Simulation summary

transition-state theory on rev-vdW-DF2//r²SCAN+rVV10 (no better than guessing on published processes) predicts that the initial uptake of tetrakis(dimethylamido)hafnium with no inhibitor on clean W(110) compared with amorphous HfO2 with an OH density of 6.7 nm⁻² (precursor at 10 Pa) (remark: this method missed its lab check on sticking probabilities; first steps on ideal surfaces, not a film's selectivity; one patch of a glass that a learned potential made; this approach missed its lab check on selectivity; uptake on W(110) may be too high) has a log10 of the uptake rate on W(110) over that on HfO2 (150 °C) of 0.0, a log10 of the uptake rate on W(110) over that on HfO2 (250 °C) of 0.0 and a log10 of the uptake rate on W(110) over that on HfO2 (350 °C) of 0.2.